First-principles data

Formula	Symmetry	Case	measured	Functional	Result
ReO3-type tungsten trioxide	-	[110], [001] shear strain component = +3%	unstrained WO3 (monoclinic, P21/c): band gap 2.8 eV	MS0	computed energy band gap 0.76 eV
YSc2InN4	Pmmm	-	-	optB88-vdW	volume per atom 12.8 Å³/atom